DFT results

With DFT (r2SCAN), we obtain for Ca2LaNi (space group Cmcm) a magnitude of C$_Q$(La) of 19.6 MHz, a position of the highest-frequency peak in the lanthanum NQR spectrum of 3.78 MHz, a principal component of the electric field gradient at the nickel site of -9.18 ×10²¹ V/m², a quadrupole asymmetry parameter for nickel of 0.39, a magnitude of C$_Q$(Ni) of 36.0 MHz and a position of the highest-frequency peak in the nickel NQR spectrum of 18.4 MHz. With DFT (r2SCAN), we obtain for Sr$_5$In$_2$As (space group I4/mcm) a magnitude of C$_Q$(As) of 19.0 MHz and a position of the highest-frequency peak in the arsenic NQR spectrum of 9.52 MHz. Calculations on SrCo$_4$In$_2$Ge$_4$ (space group I$\bar{4}$2m) with DFT (r2SCAN) yield a magnitude of C$_Q$(Co) of 41.2 MHz, a position of the highest-frequency peak in the cobalt NQR spectrum of 8.84 MHz, a principal component of the electric field gradient at the indium site of -20.1 ×10²¹ V/m², a quadrupole asymmetry parameter for indium of 0.63, a magnitude of C$_Q$(In) of 375 MHz and a position of the highest-frequency peak in the indium NQR spectrum of 60.4 MHz. With DFT (r2SCAN), we obtain for MnNiIr6 (space group P4/mmm) a magnitude of C$_Q$(Ni) of 1.28 MHz and a position of the highest-frequency peak in the nickel NQR spectrum of 0.641 MHz. Calculations on LaRu$_2$Ge$_2$ (space group I4/mmm) with DFT (r2SCAN) yield a magnitude of C$_Q$(Ru) of 43.5 MHz, a position of the highest-frequency peak in the ruthenium NQR spectrum of 13.1 MHz, a principal component of the electric field gradient at the germanium site of 8.23 ×10²¹ V/m², a quadrupole asymmetry parameter for germanium of 0.00, a magnitude of C$_Q$(Ge) of 39.0 MHz and a position of the highest-frequency peak in the germanium NQR spectrum of 6.50 MHz. With r2SCAN+rVV10, we obtain for SrMnSb$_2$ (space group P4/nmm) a magnitude of C$_Q$(Mn) of 9.20 MHz and a position of the highest-frequency peak in the manganese NQR spectrum of 2.76 MHz. With r2SCAN+rVV10, we obtain for C$_{12}$H$_{16}$Cl$_2$CuN$_4$O$_8$ (space group P$\bar{1}$) a magnitude of C$_Q$(Cl) of 1.02 MHz and a position of the highest-frequency peak in the chlorine NQR spectrum of 0.546 MHz. Calculations on dihafnium nitride (space group I4$_1$/amd) with DFT (r2SCAN) yield a magnitude of C$_Q$(N) of 0.297 MHz and a position of the highest-frequency peak in the nitrogen NQR spectrum of 0.223 MHz. With DFT (r2SCAN), we obtain for Pd$_5$GaAl$_2$ (space group Pbam) a magnitude of C$_Q$(Al) of 4.13 MHz and a position of the highest-frequency peak in the aluminum NQR spectrum of 1.24 MHz. Calculations on barium indate (space group I$\bar{4}$2m) with DFT (r2SCAN) yield a magnitude of C$_Q$(In) of 225 MHz and a position of the highest-frequency peak in the indium NQR spectrum of 34.5 MHz. Calculations on La$_2$NiSnO$_6$ (space group P2$_1$/c) with r2SCAN+U yield a magnitude of C$_Q$(Ni) of 0.679 MHz, a position of the highest-frequency peak in the nickel NQR spectrum of 0.364 MHz, a principal component of the electric field gradient at the tin site of -1.32 ×10²¹ V/m² and a quadrupole asymmetry parameter for tin of 0.88. With DFT (r2SCAN), we obtain for Ti3Ni4Bi2Sb2 (space group I-42m) a magnitude of C$_Q$(Bi) of 231 MHz, a position of the highest-frequency peak in the bismuth NQR spectrum of 38.4 MHz, a principal component of the electric field gradient at the antimony site of -6.53 ×10²¹ V/m², a quadrupole asymmetry parameter for antimony of 0.74, a magnitude of C$_Q$(Sb) of 85.8 MHz and a position of the highest-frequency peak in the antimony NQR spectrum of 23.7 MHz.